First-principles data

Calculations on the (10-1) surface of CrNb5AsTe7 (Pm) (slab: large) with RPBE yield an E_ads(N) from RPBE of -0.53 eV.